crystal  symmetry  theory  total magnetic moment per atom [Bohr magnetons per atom]
KBaInI4  I212121  r2SCAN+rVV10  0.00